Calculated properties

At the transition-state theory on rev-vdW-DF2//r2SCAN+rVV10 level, the reaction H* + H* → H2(g) (recombinative desorption) at the two atoms of one dimer (Si-H and Si-H) on H-covered Si(001)-2×1, with one P atom in the nearest like top site that isn't bonded to the site (no H on P, 2.36 nm² cell) (remark: r2SCAN+rVV10 missed its lab check on barriers) shows a log10 of k in 1/s for the activated step at a temperature of 400 °C of -4.9, a log10 of k in 1/s for the activated step at a temperature of 600 °C of -0.7, a log10 of k in 1/s for the activated step at a temperature of 800 °C of 1.9 and a log10 of k in 1/s for the activated step at a temperature of 1000 °C of 3.8.
According to ωB97M-V//ωB97X-D3(BJ), the gas-phase dissociation SiH2Me → SiHMe + H (remark: not checked against measurements) has a bond dissociation energy D_0 of 2.75 eV.
According to RPBE-D3//r2SCAN+rVV10, Br2 adsorbed on bare Ge(100), with buckled dimers (p(2×2)) (coverage 0.78 per nm², reacted: split into 2 × Br (on Ge), 1 Br-Br bond opened) (remark: the same calculation in r2SCAN+rVV10 missed its lab check; other products may be lower) has a reactive adsorption energy from the gas (negative if exothermic) of -3.57 eV.
At the r2SCAN ΔSCF on r2SCAN+rVV10 geometries level, an N atom (in C4H14N3Sn; bonded to 2 H and Sn; accepting an H bond from O) of the adsorbed product of the step O-Sn(NMe2)3* + NH3 → O-Sn(NH2)(NMe2)2* + HNMe2 (earlier: Sn(NMe2)4 binds at O-H and loses NMe2 as HNMe2) on α-cristobalite SiO2(101) with 4.9 single silanols per nm² (coverage 0.61 per nm²) (remark: not checked against measurements; the product may have lower forms) shows a N 1s BE shift from N with 3 bonded H neighbors in NH₃ vapor of -0.81 eV, an initial-state component of the N 1s binding energy shift with respect to N coordinated by 3 H atoms in gaseous NH₃ of 1.54 eV and a final-state term of ΔBE(N 1s) vs. gas-phase NH₃ (reference N bonded to 3 H) of -2.35 eV.
According to r2SCAN+rVV10, tetragonal (P4mm) KNbO₃(001) sandwiched between IrO₂-terminated SrIrO₃(001) electrodes under short-circuit conditions (17 cation planes thick, ending in KO, cubic perovskite SrIrO3 strained to fit the film, abrupt single-domain model, planes counted from the interface that the polarization points away from) (remark: not checked against measurements) has an electronic density of states D(EF) in cation layer 7 of 1.3e-06 per eV per cation, an electronic density of states D(EF) in cation layer 8 of 2.9e-06 per eV per cation, an electronic density of states D(EF) in cation layer 9 of 2.8e-07 per eV per cation, an electronic density of states D(EF) in cation layer 10 of 4.3e-06 per eV per cation, an electronic density of states D(EF) in cation layer 11 of 6.3e-07 per eV per cation and an electronic density of states D(EF) in cation layer 12 of 7.6e-05 per eV per cation.
At the RPBE ΔSCF on r2SCAN+rVV10 geometries level, a C atom (bonded to 3 H and Pt; one of 3 alike) of gaseous trimethyl(methylcyclopentadienyl)platinum (Pt(MeCp)Me3) (isolated molecular species) (remark: its lab check passed, but lacked some of these elements) shows a binding energy Eb of the carbon 1s level with respect to the vacuum level on a scale anchored to one measured peak of 289.25 eV and a C 1s BE shift from C with 4 bonded H neighbors in CH₄ vapor of -1.59 eV.
According to TASK on r2SCAN geometries, InAs (F-43m) with Cd on 6.25% of the In sites (1.1×10²¹ cm⁻³) (periodic array of neutral dopants, at the undoped r2SCAN+rVV10 lattice, no spin-orbit coupling) (remark: not checked against measurements) has a computed energy gap of the pure host crystal of 0.654 eV.
At the HSE06 on r2SCAN+rVV10 geometries level, monoclinic P21/c HfO₂ (in-plane cell vectors of the polar phase's (101) plane scaled by 0% biaxial strain, own orientation of lowest energy) (remark: not checked against measurements; the monoclinic phase is strongly distorted) shows a HOMO offset relative to the polar Pca2_1 film, with levels aligned at the anions of -0.22 eV and a CBO with respect to the polar Pca21 film, aligned at the anions of 0.04 eV.
At the ωB97X-D3(BJ) level, gaseous Co(OAc)⁻ (quartet, rearranged, anion of: (acetato)cobalt) shows a Hirshfeld charge on Co of -0.38 e and a Hirshfeld Nα − Nβ for the Co atom of 2.93.
At the rev-vdW-DF2 level, the elementary step SiBr₃I* → SiBr₂I* + Br* over the silicon-terminated (021) facet of C49-phase TiSi₂ (axis convention a < c < b) (remark: not checked against measurements; the surface itself rearranges; a bond is so stretched that an adsorbate may be little more than its pieces) shows a ΔE_rxn (species adsorbed separately) of -1.59 eV.
According to hybrid DFT (HSE06), a near-interface N vacancy in SiO₂/Si₃N₄ (at a depth of 1.1 Å in amorphous Si₃N₄ from interface 2, 3-fold coordinated by Si) (remark: one site in one model; the defect moves or rebonds away from this site; this method missed its lab check) has a vertical CTL (+1 → 0) referenced to the VBM of a-Si₃N₄ of 3.82 eV, an energy gained by relaxing the defect in charge state 0 from the geometry of charge state +1 of 1.53 eV, a vertical CTL (0 → +1) referenced to the VBM of a-Si₃N₄ of 0.98 eV, an energy gained by relaxing the defect in charge state +1 from the geometry of charge state 0 of 1.31 eV and a mass-weighted displacement ΔQ between charge states +1 and 0 of 2.8 amu^½ Å.
According to r2SCAN with HSE06 band edges, Ru in an interstitial position in hexagonal InN (remark: a lower state may be missing; a further charge may be stable; a charge may not be stable; this method missed its lab check) has a maximum stable charge state of 4 e.